DFT results

Crystal; System; Method; Remark; Result
clean Si(001)-2×1, strained by −1.5% in its plane; reaction SiH3CH3(g) → SiH2CH3* + H* (dissociative adsorption) at the two atoms of one dimer (bare Si and bare Si), 2.29 nm² cell; transition-state theory on RPBE//r2SCAN+rVV10; r2SCAN+rVV10 missed its lab check on barriers; "base-10 logarithm of the per-site rate (s⁻¹, per free site) of barrier crossing from the gas at 1 Torr and 400 °C -1.1; base-10 logarithm of the per-site rate (s⁻¹, per free site) of barrier crossing from the gas at 1 Torr and 600 °C -0.4; base-10 logarithm of the per-site rate (s⁻¹, per free site) of barrier crossing from the gas at 1 Torr and 800 °C 0.1; base-10 logarithm of the per-site rate (s⁻¹, per free site) of barrier crossing from the gas at 1 Torr and 1000 °C 0.5"
OH-terminated α-cristobalite SiO2(101) (4.9 single silanols/nm²); "etch step (*O)2Si(OH)2 + H3PO4(g) → (*O)Si(OH)2(OPO(OH)2) + *OH (H3PO4 breaking the Si-O back bond; once the site has reacted with 1 H2O), 1.63 nm² cell"; transition-state theory on HSE06-D3(BJ)//r2SCAN+rVV10; "r2SCAN+rVV10 missed its lab check on barriers; a higher saddle may lie on the way; the saddle may be that of another motion"; "log10 of the rate per empty site in s⁻¹ for gas-phase reactant at 1 Torr crossing the barrier at 600 °C -0.4; log10 k_ads→TS (s⁻¹) at 25 °C, adsorbed state as reactant -10.8; log10 k_ads→TS (s⁻¹) at 250 °C, adsorbed state as reactant -1.1; log10 k_ads→TS (s⁻¹) at 600 °C, adsorbed state as reactant 4.1"
clean Si(001)-2×1; "reaction C2H2(g) → C2H2* (addition to dangling bonds; one C atom bonds to each site) at the two atoms of one dimer (bare Ge and bare Ge), 2.36 nm² cell"; transition-state theory on HSE06-D3(BJ)//r2SCAN+rVV10; r2SCAN+rVV10 missed its lab check on barriers; "base-10 logarithm of the per-site rate (s⁻¹, per free site) of barrier crossing from the gas at 1 Torr and 400 °C 4.9; base-10 logarithm of the per-site rate (s⁻¹, per free site) of barrier crossing from the gas at 1 Torr and 600 °C 4.4; base-10 logarithm of the per-site rate (s⁻¹, per free site) of barrier crossing from the gas at 1 Torr and 800 °C 4.2; base-10 logarithm of the per-site rate (s⁻¹, per free site) of barrier crossing from the gas at 1 Torr and 1000 °C 4.0; log10 k_ads→TS (k in s⁻¹) at 400 °C 9.7; log10 k_ads→TS (k in s⁻¹) at 600 °C 10.2"